With transition-state theory on r²SCAN+rVV10 (no better than guessing on published processes), we obtain for the initial uptake of tetraisopropoxohafnium after the inhibitor aniline (100 Pa; a layer with a one-molecule gap in each cell wherever it stays) on bare W(110) versus amorphous SiO2 with 4.1 OH per nm² (precursor at 10 Pa) (remark: this method missed its lab check on sticking probabilities; first steps on ideal surfaces, not a film's selectivity; one patch of a glass that a learned potential made; the slab has a lower form; this approach missed its lab check on selectivity; uptake on W(110) may be too high) a decadic logarithm of the uptake rate ratio r(W(110))/r(SiO2) at 150 °C of 0.0, a decadic logarithm of the uptake rate ratio r(W(110))/r(SiO2) at 250 °C of 0.0 and a decadic logarithm of the uptake rate ratio r(W(110))/r(SiO2) at 350 °C of 0.0.